DFT results

| formula | symmetry | system | functional | remark | result |
|---|---|---|---|---|---|
| zinc-blende GaAs | F-43m | interstitial C, charge +1, spin 1/2, about C2v symmetry, nucleus: C with 1 Ga at 1.90 Å and 2 As at 1.92 Å, part of the defect and with the most spin | r2SCAN on HSE06 geometries | in a test radical the isotropic part was over 25% off the all-electron value | carbon-13 contact hyperfine coupling 172 MHz; axial component b of the carbon-13 hyperfine tensor (A∥ = a + 2b) 63.2 MHz |
| diamond (carbon) | - | C interstitial, charge +1, spin 1/2, about D2 symmetry, nucleus: C with 4 C at 1.49 to 1.55 Å, 2.23 Å from the atom with the most spin, mean of 4 alike | PBEsol on HSE06 geometries | - | carbon-13 contact hyperfine coupling 22.7 MHz; axial component b of the carbon-13 hyperfine tensor (A∥ = a + 2b) 4.04 MHz; spin-up minus spin-down electron count in the atom's Voronoi cell 0.031 electrons |
| 4H-carborundum | - | interstitial Fe atom, 4H polytype, charge -1, spin 1/2, about C1 symmetry, nucleus: C with 4 Si at 1.80 to 2.03 Å and 1 Fe at 1.98 Å, 1.98 Å from the atom with the most spin | PBEsol on HSE06 geometries | - | carbon-13 contact hyperfine coupling -1.46 MHz; axial component b of the carbon-13 hyperfine tensor (A∥ = a + 2b) 6.06 MHz; spin-up minus spin-down electron count in the atom's Voronoi cell 0.070 electrons |
| alpha-aluminum(III) oxide | R$\bar{3}$c | pair made of C replacing Al and a vacant Al site, charge -1, spin 1/2, about C1 symmetry, nucleus: C with 3 O at 1.28 to 1.29 Å, part of the defect, 2.88 Å from the atom with the most spin | PBEsol on HSE06 geometries | - | carbon-13 contact hyperfine coupling -0.12 MHz; axial component b of the carbon-13 hyperfine tensor (A∥ = a + 2b) 0.45 MHz; spin-up minus spin-down electron count in the atom's Voronoi cell 0.000 electrons |